We ran r2SCAN+rVV10 on a single Mg atom adsorbed on monolayer 1T-PtSe₂ and found that its nearest-neighbor Se distance at the lowest-energy site is 2.60 Å, its adatom z coordinate at its ground-state site, with the clean surface's topmost atom at z = 0 is 1.56 Å, its QTAIM (Bader) charge at the minimum-energy site is 1.27 e and its abs(μ_spin) on the adatom (Hirshfeld, lowest site) is 0.00 Bohr magnetons.

When a single adatom of Ti on a one-layer-thick MoSe₂ sheet is calculated with r2SCAN+rVV10, the nearest Se neighbor distance in the transition-state geometry of the most favorable hop is 2.52 Å, the height above the topmost atom of the clean surface at the saddle point of the lowest-barrier hop is 1.85 Å, the Bader charge at the saddle point of the lowest-barrier hop is 0.81 e and the magnitude of the Hirshfeld atomic spin population N↑ − N↓ of the adatom at the easiest hop's saddle point is 2.69 Bohr magnetons.

We ran r2SCAN+rVV10 on a single adatom of Mg on a one-layer-thick WSe₂ sheet and found that its nearest-neighbor Se distance at the lowest-energy site is 3.10 Å, its adatom z coordinate at its ground-state site, with the clean surface's topmost atom at z = 0 is 2.45 Å, its QTAIM (Bader) charge at the minimum-energy site is 0.47 e and its abs(μ_spin) on the adatom (Hirshfeld, lowest site) is 0.00 Bohr magnetons.